DFT results

amorphous Ga2O3, Ga atom (with a share of the trapped electrons; neighbours O at 1.88 and 1.99 Å; H at 1.58 Å; nearest metal Ga at 2.40 Å; 1.0 Å from the defect) at an O vacancy with one H 2.3 Å away (charge -1; as H on metal; the missing O was bonded to 3 Ga; the metals nearest to the vacant site are Ga at 1.0 Å, Ga at 1.7 Å, Ga at 3.0 Å, Ga at 3.5 Å and Ga at 3.6 Å) | HSE06 ΔSCF on r2SCAN geometries (remark: not checked against measurements; a learned potential made the glass; metals trap two of the electrons; includes a lasting rearrangement of the glass; without the cell's charged background, about 0.2 eV higher per unit of positive charge) | XPS chemical shift ΔEb of the Ga 2p level relative to its mean in the defect-free film: -0.38 eV
amorphous Ga-Zn mixed oxide with a molar Ga-to-Zn ratio of 5:1, Ga atom (with a share of the trapped electrons; neighbours O at 1.85, 1.89 and 1.92 Å; nearest metal Ga at 2.49 Å; 1.52 Å from the defect) at an O vacancy (charge 0; the missing O was bonded to 3 Ga; nearest metals Ga at 1.5 Å, Ga at 1.5 Å, Ga at 2.0 Å, Ga at 3.2 Å and Zn at 3.3 Å) | HSE06 ΔSCF on r2SCAN geometries (remark: not checked against measurements; a learned potential made the glass) | XPS chemical shift ΔEb of the Ga 2p level relative to its mean in the defect-free film: -0.77 eV
amorphous In-Ga mixed oxide with a molar In-to-Ga ratio of 1:5, Ga atom (with a share of the trapped electrons; neighbours O at 1.95, 1.96, 1.97 and 2.01 Å; nearest metal Ga at 2.50 Å; 1.85 Å from the defect) at an O vacancy (charge 0; the missing O was bonded to 4 Ga; nearest metals Ga at 1.9 Å, Ga at 1.9 Å, Ga at 2.4 Å, Ga at 2.8 Å and Ga at 3.1 Å) | LAK ΔSCF on r2SCAN geometries (remark: not checked against measurements; a learned potential made the glass; includes a lasting rearrangement of the glass) | XPS chemical shift ΔEb of the Ga 2p level relative to its mean in the defect-free film: -0.83 eV